Simulation summary

SrHg2Tl2 in I4/mmm
functional: r2SCAN
formation energy: -0.29 eV/atom